DFT results

formula	space group	theory	remark	result
Rb₃PrSm₂Se₆	C2/m	HSE06	4f levels left out	theoretical E_g (direct) 3.08 eV
Ge₃As₄	P4̄3m	HSE06	-	theoretical E_g (direct) 0.72 eV; theoretical band gap including spin-orbit coupling 0.62 eV
RhSi₂O(PO₄)₃	P321	HSE06	-	theoretical E_g (direct) 4.38 eV; theoretical band gap including spin-orbit coupling 4.37 eV
Cs₃Tl(SeO₄)₂	P3̄m1	HSE06	-	theoretical E_g (direct) 5.56 eV; theoretical band gap including spin-orbit coupling 4.83 eV; theoretical smallest same-k valence-to-conduction gap with SOC 5.38 eV
NiSe3O9	Cc	HSE06	-	theoretical E_g (direct) 4.26 eV
LiBrO₄·3H₂O	P6₃mc	HSE06	-	theoretical E_g (direct) 5.62 eV; theoretical band gap including spin-orbit coupling 5.60 eV
Ba3LaNp2O9	Cm	r²SCAN	-	theoretical E_g (direct) 0.95 eV; theoretical band gap including spin-orbit coupling 0.76 eV
cubic perovskite KUO₃	-	HSE06	-	theoretical E_g (direct) 3.77 eV
Pt₂AuS₄	P2/m	HSE06	-	theoretical E_g (direct) 1.36 eV; theoretical band gap including spin-orbit coupling 0.98 eV; theoretical smallest same-k valence-to-conduction gap with SOC 1.36 eV
BiCdSe2Br	C2/m	HSE06	-	theoretical E_g (direct) 2.02 eV; theoretical band gap including spin-orbit coupling 1.64 eV; theoretical smallest same-k valence-to-conduction gap with SOC 1.64 eV
La₂InRhO₆	P2₁/c	r²SCAN	-	theoretical E_g (direct) 1.71 eV
K₂PmInCl₆	R3	HSE06	4f levels left out	theoretical E_g (direct) 4.48 eV
Li₂BeSiS₄	I4̄	HSE06	-	theoretical E_g (direct) 4.24 eV; theoretical band gap including spin-orbit coupling 4.24 eV
Li₂ReH₉	Cm	HSE06	-	theoretical E_g (direct) 5.79 eV; theoretical band gap including spin-orbit coupling 5.61 eV; theoretical smallest same-k valence-to-conduction gap with SOC 5.71 eV
cis-Pt(NH₃)₂Cl₂	-	HSE06	-	theoretical E_g (direct) 3.17 eV; theoretical band gap including spin-orbit coupling 3.09 eV; theoretical smallest same-k valence-to-conduction gap with SOC 3.09 eV
ZnNbF₆	P312	HSE06	-	theoretical E_g (direct) 2.40 eV
BaBiF₇	Pa3̄	HSE06	-	theoretical E_g (direct) 4.27 eV; theoretical band gap including spin-orbit coupling 4.31 eV; theoretical smallest same-k valence-to-conduction gap with SOC 4.31 eV
Rb3H3P2O8	C2/m	HSE06	-	theoretical E_g (direct) 6.97 eV; theoretical band gap including spin-orbit coupling 6.92 eV
NaP4N7	Pmn21	r²SCAN	-	theoretical E_g (direct) 4.98 eV
AgCd2AlTe4	I-42m	HSE06	-	theoretical E_g (direct) 1.83 eV; theoretical band gap including spin-orbit coupling 1.58 eV; theoretical smallest same-k valence-to-conduction gap with SOC 1.58 eV
hexagonal RbMgF₃	-	HSE06	-	theoretical E_g (direct) 9.30 eV; theoretical band gap including spin-orbit coupling 9.30 eV
VSBr	P2₁/m	HSE06	-	theoretical E_g (direct) 1.51 eV
C6H4Ag2AsNO6	P21	HSE06	-	theoretical E_g (direct) 2.03 eV; theoretical band gap including spin-orbit coupling 2.01 eV
In₂(C₂O₄)₃·6H₂O	P2₁/c	HSE06	-	theoretical E_g (direct) 5.52 eV; theoretical band gap including spin-orbit coupling 5.49 eV
CsErVBr₆	P312	HSE06	4f levels left out	theoretical E_g (direct) 4.25 eV
α-SrGe(PO₄)₂	-	GW (G0W0@r²SCAN)	-	theoretical E_g (direct) 8.20 eV; Z_VBM 0.81; CBM quasiparticle weight Z 0.85; theoretical band gap including spin-orbit coupling 8.03 eV; theoretical smallest same-k valence-to-conduction gap with SOC 8.20 eV
BaGaIO₆	P312	HSE06	-	theoretical E_g (direct) 4.53 eV; theoretical band gap including spin-orbit coupling 4.44 eV; theoretical smallest same-k valence-to-conduction gap with SOC 4.52 eV
Ba₂HgSbP	P2₁/m	HSE06	-	theoretical E_g (direct) 0.76 eV; theoretical band gap including spin-orbit coupling 0.66 eV; theoretical smallest same-k valence-to-conduction gap with SOC 0.75 eV
CsKGeTe3	P-1	r²SCAN+rVV10	-	theoretical E_g (direct) 1.08 eV; theoretical band gap including spin-orbit coupling 0.89 eV
C₁₆H₈N₆	P2₁/c	r²SCAN+rVV10	-	theoretical E_g (direct) 1.67 eV
La₂NiIrO₆	P1̄	r²SCAN+U	-	theoretical E_g (direct) 0.39 eV
PbFCl-type BaHCl	-	HSE06	-	theoretical E_g (direct) 4.52 eV; theoretical band gap including spin-orbit coupling 4.52 eV